{"formula": "adsorbate-free monoclinic HfO2(-111)", "case": "one impact of a neutral 35 eV Ar atom, incident along the normal, on a line that passes 0.80 Å from O 1.2 Å below the top and 1.59 Å from Hf 1.2 Å below the top, slab at 0 K, at the moment of the greatest force on the projectile", "xc": "r2SCAN+rVV10 on r2SCAN geometries", "remark": "not checked against measurements; one trajectory, not a mean", "potential energy relative to the slab at rest and the projectile at infinity [eV]": 16.48}
{"formula": "O at the Σ11 (113)[1-10] symmetric tilt grain boundary in bcc Mo", "case": "interstitial, 1.01 solute atoms per nm²", "xc": "r²SCAN", "minimum O-Mo distance [Å]": 2.05, "Q_Bader of solute O [e]": -1.24, "normal expansion relative to the clean grain boundary [Å]": 0.04}
{"formula": "diamond cubic Si", "sg": "Fd-3m", "case": "Se on Si's site next to a vacancy of Si, charge +1, spin 1/2, about Cs symmetry, nucleus: Si with 3 Si at 2.36 to 2.48 Å, 3.68 Å from the atom with the most spin, mean of 2 alike", "xc": "HSE", "local spin population from Voronoi analysis [electrons]": 0.030, "net s-electron spin within the atom's projector augmented-wave sphere [electrons]": 0.004, "p-orbital spin population in the atom's PAW sphere [electrons]": 0.005, "d-projected spin magnetization within the atom's PAW sphere [electrons]": 0.002}
{"formula": "amorphous InGaZnO4", "case": "In atom (bonded to 6 O; 2.54 Å from the defect) at interstitial H (charge +1; as a hydroxyl; nearest metals Zn at 2.2 Å, In at 2.5 Å, In at 2.6 Å, Ga at 2.6 Å and In at 2.7 Å)", "xc": "HSE06 on r2SCAN geometries", "remark": "such values missed their lab check, which had only other elements; a learned potential made the glass", "¹¹⁵In quadrupolar coupling constant C_Q [MHz]": -103}
{"formula": "MeSH adsorbed on fluorinated α-Al2O3(0001), with 15.3 bridging F per nm²", "case": "intact molecule, surface coverage 0.73 nm^-2", "xc": "r2SCAN+rVV10", "remark": "not checked against measurements", "adsorption energy (negative if bound) [eV]": -0.23}
{"formula": "low-cristobalite SiO2(101) with 4.9 single silanol groups per square nanometre", "case": "reaction Mo(CO)6 → Mo(CO)5* + CO (neutral ligand's displacement), 1.63 nm² surface cell", "xc": "transition-state theory on HSE06-D3(BJ)//r2SCAN+rVV10", "remark": "not checked against measurements", "log₁₀ of the first-order rate constant for reaction from the adsorbed state, in s⁻¹, at 300 °C": 1.1, "log₁₀ of the first-order rate constant for reaction from the adsorbed state, in s⁻¹, at 400 °C": 2.9}
{"formula": "TiN", "sg": "Fm-3m", "case": "dissolved Na, rich limits set by the pure elements or spontaneous vacancies, ignoring other compounds", "xc": "RPBE on r2SCAN geometries", "remark": "not checked against measurements", "activation energy for interstitial diffusion at equilibrium under Ti-rich conditions, referenced to the most stable site [eV]": 8.36, "activation energy for interstitial diffusion at equilibrium under N-rich conditions, referenced to the most stable site [eV]": 10.13}
{"formula": "ordered Sc0.125Al0.875N", "sg": "Cm, #8", "case": "Zn in an interstitial position, ordered alloy, chemical potentials referenced to the elemental phases", "xc": "HSE", "remark": "a lower state may be missing; not checked against measurements", "defect formation energy at mid-gap [eV]": 4.39, "most stable charge state with the Fermi level at midgap [e]": 2, "charge-state +2 formation energy (EF at the VB maximum) [eV]": -0.98, "charge-state 0 formation energy (EF at the VB maximum) [eV]": 6.58}